DFT results

- pseudomorphic Al0.25Ga0.75N on GaN(0001), N vacancy (charge 0; spin moment 1 μB; 4.1 Å into the Al0.25Ga0.75N from the interface at the N face (000-1) of GaN; nearest its centre are Ga at 1.9 Å, Ga at 1.9 Å and Ga at 1.9 Å) in a stack: PBEsol on HSE06 geometries (remark: atoms' shifts narrowly missed their lab check; one small model of the interface; the alloy is an ordered stand-in) initial-state contribution to the defect-induced Ga 2p binding-energy shift ΔE_B of an individual atom 1.9 Å from the defect center (algebraically lower of 2 distinct shifts at that distance) 0.15 eV, defect-induced Ga 2p XPS binding energy shift in the initial-state approximation, averaged over the 2 atoms forming the higher-valued of 2 sets located 1.9 Å from the center of the defect 0.30 eV, defect-induced Al 2p core-level binding-energy shift without final-state effects, for an individual atom 1.9 Å from the defect centre 0.64 eV, defect-induced N 1s core-level binding-energy shift without final-state effects, for an individual atom 3.0 Å from the defect centre 0.25 eV, mean defect-induced initial-state ΔE_B(N 1s) over 2 atoms 3.1 Å from the defect's centre (3rd highest of 3 groups there) 0.03 eV, initial-state N 1s chemical shift caused by the defect, mean over 2 atoms at d = 3.1 Å from the defect's centre, the 2nd highest of 3 groups there 0.10 eV